* YScIn2N4 [P2/m]: DFT (LDA) (remark: doubtful) hole effective mass (harmonic mean over directions) 0.414 m_0
* dititanium carbide [R-3m, rhombohedral], -0.5% biaxial strain parallel to (10-10): DFT-PBEsol out-of-plane strain ε⊥ for the (10-10) orientation 0.283 %
* NaLaTi2O6 [Fm-3m]: DFT-r2SCAN CBM effective mass 0.60 m_0
* ZrMo3N4 [P-3m1, trigonal], P3m1 site ordering, fraction of unlike pairs = 12%: r²SCAN+rVV10 volume per atom 10.4 Å3/atom
* WMo3S8 [P-6m2, hexagonal]: PET-OMat-S+D3(BJ) (machine-learned potential) volume per atom 17.5 Å3/atom
* TiSnS2Se2 [P3m1, trigonal]: B3LYP (remark: doubtful: the step to a band edge, which was taken from another method's bands, may not hold here) computed bandgap 1.16 eV
* SnGeSi8 [R3m, rhombohedral]: GFN1-xTB (tight binding) volume per atom 23.0 Å3/atom
* ScAlN2 [P3m1, trigonal]: DFT-PBE ρ 3.310 g/cm³, mean distance to the closest neighbouring atom 1.969 Å, cell parameter a 3.316 Å, c lattice constant 15.80 Å, average of the 4 shortest interatomic distances from the Sc site 2.066 Å
* Co5Al2Cu [P3m1]: PET-OMat-S (machine-learned potential) (remark: without LO-TO splitting) highest Γ-point phonon frequency 367 cm^-1
* AlAg [C2/m, monoclinic], +0.5% biaxial strain parallel to (100): optB88-vdW near-Fermi-level density of states (DOS, window half-width ≈ 0.2 eV) 0.372 states/eV per atom, average Fermi velocity 9.568 10⁵ m/s
* Li2CuP [Cmcm, orthorhombic]: PET-OMat-S (machine-learned potential) lowest zone-center optical phonon frequency (negative if imaginary) 90.02 cm^-1
* WSTe, atomically thin sheet: revPBE (remark: doubtful: it includes the strain energy of another functional's geometry) formation energy -0.33 eV atom⁻¹
* Ag2In2SSe3 [C2, monoclinic], -0.75% uniaxial deformation along [100]: PET-MAD-S 1.6 (machine-learned potential) volume per atom 26.8 Å3/atom
* Cd6S3Se2Te [Cm, monoclinic], -1.5% uniaxial deformation along [001]: DFT-PBEsol cell parameter a 15.83 Å, unit-cell parameter b 4.288 Å, c lattice constant 9.989 Å, ρ 5.360 g/cm³, mean distance to the closest neighbouring atom 2.566 Å, shortest Se nearest-neighbour distance 2.609 Å
* HfTiBN [R3m, rhombohedral], +1% biaxial strain parallel to (0001): LAK computed bandgap 0.00 eV
* Pt2GeSi [P21/m]: PET-OMat-S (machine-learned potential) B0 154 GPa
* manganese [Im-3m, cubic]: DFT-PBEsol Fermi-level density of states 2.115 states/eV per atom, average Fermi velocity 3.275 10⁵ m/s
* wurtzite gallium phosphide [P6_3mc, hexagonal]: DFT-PBE B0 76 GPa [expt.: GaP (zincblende, F-43m): bulk modulus 87.4 GPa (EXAFS)]
* ZrTi2Zn2Sn2 [Fmmm, orthorhombic]: DFT-PBE cell parameter a 5.597 Å, unit-cell parameter b 9.584 Å, c lattice constant 9.779 Å, ρ 7.029 g/cm³, mean distance to the closest neighbouring atom 2.756 Å, shortest Ti nearest-neighbour distance 2.793 Å
* YScTi2O7 [C2]: DFT-PBE (remark: doubtful) CBM effective mass 3.66 m_0
* nickel titanate [R3c, rhombohedral]: DFT-PBEsol (remark: doubtful) computed Eg (direct) 1.011 eV
* HfZr3Mo2N6 [P-3m1, trigonal]: DFT-PBE near-Fermi-level density of states (DOS, window half-width ≈ 0.4 eV) 0.415 states/eV per atom
* potassium hexabromoselenate [Fm-3m, cubic], +1% uniaxial deformation along [110]: rSCAN (remark: doubtful) CBM effective mass 0.36 m_0
* Co2NiSi3 [P-3m1]: PET-OMat-S (machine-learned potential) volume per atom 10.9 Å3/atom